Calculated properties

Compound, Case, Theory, Result
reactant adduct in the vapor-phase protolysis step WOCl4 + HCOOH → WO(HCOO)Cl3 + HCl, S = 0, ωB97X-D3(BJ), separation of the hydrogen and chlorine atoms between which the reaction forms a bond 2.15 Å; Mayer bond order for the hydrogen–chlorine bond established in the course of the reaction 0.12
intermediate complex in the gas-phase conversion of RhCl(CO)2 and SiH4 into Rh(SiH3)(CO)2 and HCl, "singlet, whose only reacting bonds are the old Rh-Cl and the new Rh-Si, off the path", ωB97X-D3(BJ), separation of the hydrogen and chlorine atoms between which the reaction forms a bond 3.84 Å; Mayer bond order for the hydrogen–chlorine bond established in the course of the reaction 0.04
reactant adduct in the vapor-phase protolysis step BCl3 + CH3CH(CH3)OH → BCl2OCH(CH3)2 + HCl, S = 0, ωB97X-D3(BJ), separation of the hydrogen and chlorine atoms between which the reaction forms a bond 2.61 Å; Mayer bond order for the hydrogen–chlorine bond established in the course of the reaction 0.02
entrance-channel complex of the gas-phase HfCl4 + Si(NH2)4 → Hf(NHSi(NH2)3)Cl3 + HCl reaction, singlet; second reactant: a molecular model of an amino group; surface modeled: silicon nitride, ωB97X-D3(BJ), separation of the hydrogen and chlorine atoms between which the reaction forms a bond 2.82 Å; Mayer bond order for the hydrogen–chlorine bond established in the course of the reaction 0.00
"SiHCl3 + CH3CH(CH3)OH → SiHCl2OCH(CH3)2 + HCl TS (protolysis, gas phase)", along the singlet reaction coordinate, ωB97X-D3(BJ), interatomic distance R(H-Cl) of the incipient bond 1.74 Å; Mayer bond order of the incipient H···Cl bond 0.36
reactant complex of the gas-phase addition MoO2(acac)2 + HCl → MoO(acac)2(OH)Cl, singlet; acac: acetylacetonate, ωB97X-D3(BJ), d(H–Cl) for the bond broken by the reaction 1.30 Å; bond order (Mayer) of the H–Cl bond broken on going from reactants to products 0.92; separation of the molybdenum and chlorine atoms between which the reaction forms a bond 4.19 Å; Mayer bond order for the molybdenum–chlorine bond established in the course of the reaction 0.03; separation of the hydrogen and oxygen atoms between which the reaction forms a bond 1.85 Å; Mayer bond order for the hydrogen–oxygen bond established in the course of the reaction 0.04
activated complex of the gas-phase reaction in which SiH4 silylates ZnCl2 to yield Zn(SiH3)Cl and HCl, along the singlet reaction coordinate, ωB97X-D3(BJ), interatomic distance R(H-Cl) of the incipient bond 1.60 Å; Mayer bond order of the incipient H···Cl bond 0.39
reactant adduct in the vapor-phase protolysis step RhCl3 + HCOOH → Rh(HCOO)Cl2 + HCl, S = 0, ωB97X-D3(BJ), separation of the hydrogen and chlorine atoms between which the reaction forms a bond 2.11 Å; Mayer bond order for the hydrogen–chlorine bond established in the course of the reaction 0.14
reactant complex of the gas-phase protolysis Co(tmeda)Cl2 + HCOOH → Co(tmeda)(HCOO)Cl + HCl, quartet; tmeda: tetramethylethylenediamine, ωB97X-D3(BJ), separation of the hydrogen and chlorine atoms between which the reaction forms a bond 2.05 Å; Mayer bond order for the hydrogen–chlorine bond established in the course of the reaction 0.15
the gas-phase protolysis RuCl4 + CH3OH → Ru(CH3O)Cl3 + HCl, -, ωB97X-D3(BJ), r_H–Cl (new bond in product 2) 1.28 Å; Mayer bond index for the H-Cl bond formed in the second product 0.99
"MoO2I2 + HCl → MoO(OH)ClI2 (addition, gas phase)", -, ωB97X-D3(BJ), H···Cl separation in the product after cleavage of this bond 3.75 Å; H–Cl Mayer bond order in the product (broken bond) 0.00; Mo-Cl distance in the product (new bond) 2.25 Å; Mayer bond order of the new Mo-Cl bond in the product 1.05; H-O distance in the product (new bond) 0.97 Å; Mayer bond order of the new H-O bond in the product 0.93
reactant adduct in the vapor-phase protolysis step NiCl2 + HCOOH → Ni(HCOO)Cl + HCl, triplet state, ωB97X-D3(BJ), separation of the hydrogen and chlorine atoms between which the reaction forms a bond 2.01 Å; Mayer bond order for the hydrogen–chlorine bond established in the course of the reaction 0.18
reactant adduct in the vapor-phase protolysis step SnCl4 + N2H4 → Sn(NH2NH)Cl3 + HCl, S = 0, ωB97X-D3(BJ), separation of the hydrogen and chlorine atoms between which the reaction forms a bond 2.67 Å; Mayer bond order for the hydrogen–chlorine bond established in the course of the reaction 0.04
the transition state of the gas-phase silylation RhCl(PF3)2 + SiH2Cl2 → Rh(SiHCl2)(PF3)2 + HCl, "singlet path, step 2 of 2", ωB97X-D3(BJ), separation of the hydrogen and chlorine atoms between which the reaction forms a bond 1.61 Å; Mayer bond order for the hydrogen–chlorine bond established in the course of the reaction 0.43
the reactant complex of the gas-phase protolysis RhCl(CO)2 + (CH3)2NNH2 → Rh(CH3N(CH3)NH)(CO)2 + HCl, singlet, ωB97X-D3(BJ), separation of the hydrogen and chlorine atoms between which the reaction forms a bond 2.34 Å; Mayer bond order for the hydrogen–chlorine bond established in the course of the reaction 0.08
"SiCl(CH3)3 + HI → SiI(CH3)3 + HCl TS (protolysis, gas phase)", along the singlet reaction coordinate, ωB97X-D3(BJ), interatomic distance R(H-Cl) of the incipient bond 1.38 Å; Mayer bond order of the incipient H···Cl bond 0.70
"MoO2F2 + HCl → MoO(OH)ClF2 (addition, gas phase)", -, ωB97X-D3(BJ), H···Cl separation in the product after cleavage of this bond 3.16 Å; H–Cl Mayer bond order in the product (broken bond) 0.00; Mo-Cl distance in the product (new bond) 2.29 Å; Mayer bond order of the new Mo-Cl bond in the product 1.02; H-O distance in the product (new bond) 0.97 Å; Mayer bond order of the new H-O bond in the product 0.94
the transition state of the gas-phase silylation TaCl5 + SiH2Cl2 → Ta(SiHCl2)Cl4 + HCl, singlet path, ωB97X-D3(BJ), interatomic distance R(H-Cl) of the incipient bond 1.41 Å; Mayer bond order of the incipient H···Cl bond 0.62
entrance-channel complex of the gas-phase WCl5 + SiH(OSiH3)3 → W(Si(OSiH3)3)Cl4 + HCl reaction, doublet; second reactant: a molecular model of a hydride; surface modeled: silica, ωB97X-D3(BJ), separation of the hydrogen and chlorine atoms between which the reaction forms a bond 2.87 Å; Mayer bond order for the hydrogen–chlorine bond established in the course of the reaction 0.00
the reactant complex of the gas-phase reaction WCl5 + Si(OOH)(OSiH3)3 → W(OOSi(OSiH3)3)Cl4 + HCl, doublet; second reactant: a molecular model of a hydroperoxide; surface modeled: silica, ωB97X-D3(BJ), separation of the hydrogen and chlorine atoms between which the reaction forms a bond 2.18 Å; Mayer bond order for the hydrogen–chlorine bond established in the course of the reaction 0.10
reactant complex of the gas-phase protolysis Co(tmeda)Cl2 + N2H4 → Co(NH2NH)(tmeda)Cl + HCl, quartet; tmeda: tetramethylethylenediamine, ωB97X-D3(BJ), separation of the hydrogen and chlorine atoms between which the reaction forms a bond 2.45 Å; Mayer bond order for the hydrogen–chlorine bond established in the course of the reaction 0.07
reactant adduct in the vapor-phase protolysis step WCl5 + CH3OH → W(CH3O)Cl4 + HCl, multiplicity: doublet, ωB97X-D3(BJ), separation of the hydrogen and chlorine atoms between which the reaction forms a bond 2.60 Å; Mayer bond order for the hydrogen–chlorine bond established in the course of the reaction 0.03
the product complex of the gas-phase silylation InCl3 + SiH4 → In(SiH3)Cl2 + HCl, singlet, ωB97X-D3(BJ), separation of the hydrogen and chlorine atoms between which the reaction forms a bond 1.29 Å; Mayer bond order for the hydrogen–chlorine bond established in the course of the reaction 0.92
the transition state of the gas-phase silylation SiCl(CH3)3 + SiH4 → CH3Si(CH3)2SiH3 + HCl, singlet path, ωB97X-D3(BJ), interatomic distance R(H-Cl) of the incipient bond 1.84 Å; Mayer bond order of the incipient H···Cl bond 0.21
reactant adduct in the vapor-phase protolysis step WCl6 + N2H4 → W(NH2NH)Cl5 + HCl, S = 0, ωB97X-D3(BJ), separation of the hydrogen and chlorine atoms between which the reaction forms a bond 2.32 Å; Mayer bond order for the hydrogen–chlorine bond established in the course of the reaction 0.03
the transition state of the gas-phase protolysis NbCl5 + H2O2 → Nb(OOH)Cl4 + HCl, singlet path, ωB97X-D3(BJ), interatomic distance R(H-Cl) of the incipient bond 1.44 Å; Mayer bond order of the incipient H···Cl bond 0.65
the reactant complex of the gas-phase protolysis WOCl4 + (CH3)2NNH2 → WO(CH3N(CH3)NH)Cl3 + HCl, singlet, ωB97X-D3(BJ), separation of the hydrogen and chlorine atoms between which the reaction forms a bond 2.63 Å; Mayer bond order for the hydrogen–chlorine bond established in the course of the reaction 0.00
Al(CH3)2Cl···(CH3)2NNH2 reactant complex on the gas-phase protonolysis pathway to Al(CH3N(CH3)NH)(CH3)2 + HCl, S = 0, ωB97X-D3(BJ), separation of the hydrogen and chlorine atoms between which the reaction forms a bond 2.50 Å; Mayer bond order for the hydrogen–chlorine bond established in the course of the reaction 0.06
gas-phase TS for WCl5 + Si(OH)(NH2)3 → W(OSi(NH2)3)Cl4 + HCl, doublet path; second reactant: a molecular model of a silanol on nitride; surface modeled: silicon nitride, ωB97X-D3(BJ), interatomic distance R(H-Cl) of the incipient bond 1.48 Å; Mayer bond order of the incipient H···Cl bond 0.61
activated complex of the gas-phase reaction in which SiH4 silylates SnCl2 to yield Sn(SiH3)Cl and HCl, along the singlet reaction coordinate, ωB97X-D3(BJ), interatomic distance R(H-Cl) of the incipient bond 1.50 Å; Mayer bond order of the incipient H···Cl bond 0.51
the transition state of the gas-phase reaction MoOCl4 + C6H5OH → MoO(OC6H5)Cl3 + HCl, "singlet path; second reactant: a molecular model of a phenolic hydroxyl; surface modeled: an oxidised carbon mask, or a resist", ωB97X-D3(BJ), interatomic distance R(H-Cl) of the incipient bond 1.51 Å; Mayer bond order of the incipient H···Cl bond 0.58